Computed values

| Compound | Space group | Case | Method | Remark | Result |
|---|---|---|---|---|---|
| Ir3Ge | I4/mcm, #140 | - | r2SCAN | - | V/N 14 Å3/atom |
| Ce3O2Se3 | I4/mmm, #139 | (001)-oriented surface | r2SCAN | - | molecular H2 adsorption energy (DFT, r2SCAN) -0.07 eV |
| Au2PdHf | Pmmn, #59 | (001)-oriented surface | RPBE | - | ΔE_ads of undissociated H2O at the RPBE level -0.39 eV |
| MgCd3O4 | P-43m | interstitial Zn | the study of a defect (r2SCAN, against HSE06's band edges) | - | ΔH_f of the defect at E_F = E_VBM + E_g/2 in its most favorable growth limit -0.85 eV; interstitial E_f at E_F = E_g/2 (elemental chemical potential) -1.61 eV |
| SnLa2As | R-3m, #166 | - | r2SCAN | - | bulk elastic modulus 57 GPa |
| Ag6SbF12 | R-3, #148 | - | r2SCAN+rVV10 | the magnetic order is undecided | magnetic moment per atom 0.1 μB per atom |
| wurtzite-stannite MgCu2SiSe4 | - | - | r2SCAN | - | formation energy -0.6 eV/atom |
| GaSmTe2 | P21/m, #11 | - | r2SCAN | - | shear modulus G 36 GPa; modulus of elasticity 87 GPa |
| YNiGa4 | Cmcm | - | r2SCAN | - | mass density 7.02 g/cm^3; energy relative to the most stable decomposition products 8 meV atom⁻¹; atomisation energy per atom 3.92 eV/atom; electronic density of states at the Fermi level N(E_F) 0.30 per eV per atom |
| PtCa2N2 | I4/mmm, #139 | (110)-oriented surface | r2SCAN | - | E_vac − E_F 3.3 eV |
| monoclinic Cu2SiS3 | Cc, #9 | As_S center | r2SCAN, against HSE06's band edges | - | acceptor level above the VBM 1.23 eV; trap depth of the deepest defect level, relative to the nearest band edge 1.22 eV; defect emission peak energy 1.11 eV; classical carrier capture barrier ΔE_b 2.53 eV |
| RuHg7Cs8H8F48 | P1, #1 | - | r2SCAN | - | shear modulus G 7 GPa; modulus of elasticity 18 GPa |
| beta-Si3N4 | P63/m, #176 | neutral V_N center, μ_N at the N-rich limit | r2SCAN | - | energy of formation 5.8 eV |
| HfTaSi | I4/mmm | - | r2SCAN | - | magnetic moment per atom 0.0 μB per atom |
| Sc4P3Te | R-3m, #166 | - | r2SCAN | - | calculated E_gap 0.0 eV |
| Ir13Mn4Nd2 | R3m, #160 | - | r2SCAN | - | minimum anti-site pair energy -0.06 eV |
| La6GeSb2 | Amm2, #38 | - | r2SCAN+rVV10 | - | bulk elastic modulus 50 GPa |
| alpha-SrGeO3 | - | - | a fit to the RPA's screening (on r2SCAN's bands) | - | screening wave vector 1.35 Å⁻¹ |
| MgAl2SiN4 | Pc | - | HSE06 | - | calculated smallest direct gap 5.50 eV; mass density 3.22 g/cm^3; energy relative to the most stable decomposition products 27 meV atom⁻¹ |
| KAu3In4 | P4/mmm | - | r2SCAN | - | shear modulus G 14 GPa; modulus of elasticity 39 GPa |
| scheelite-type Mo2GdLiO8 | I-4, #82 | - | r2SCAN | - | V/N 12 Å3/atom |
| MoBiO4 | Cmcm, #63 | - | r2SCAN+rVV10 | - | formation energy -1.9 eV/atom |
| TaCu3Se3S | R3m, #160 | - | r2SCAN | - | formation energy -0.6 eV/atom |
| Ni9ZnO10 | P-1, #2 | - | r2SCAN+U+rVV10 | - | shear modulus G 106 GPa; modulus of elasticity 273 GPa |